rutile TiO2 with 1 Ti replaced by Mg and 1 by W in a supercell of 16 formula units (lowest arrangement found, stress-free, space group Fmm2, the ideal rutile cell's axes a ≤ b) was studied in LDA (remark: not checked against measurements; functionals disagree on how polar it is; undoped rutile TiO2 comes out much too soft; includes local shifts around the defects), where its average a-axis polar displacement of titanium atoms equals 0.000 Å, its mean polar displacement Δ_Ti along b equals 0.000 Å, its average polar displacement of Ti along c equals 0.002 Å and its ionic polarisation using formal charges equals 0.0 μC cm⁻².